Task: estimate the r2SCAN+rVV10 result for Cs2FeTe2 (Ibam).
Answer: sizes of spin moments (with spin-orbit coupling, Fe) 3.39 μB